Crystal	Space group	Method	Maximum on-site magnetic moment [Bohr magnetons]	Saturation magnetization [T]	Modulus of the electron spin polarization P(EF) [%]	Ferromagnetic stabilization energy relative to the lowest competing magnetic order [meV per magnetic atom]
LiCoNi2N	P4/mmm	DFT (r2SCAN)	1.58	0.55	53	93